DFT results

According to PBE0@PBE, rhombohedral Mg2PI in No. 160 has a calculated smallest direct gap of 2.583 eV.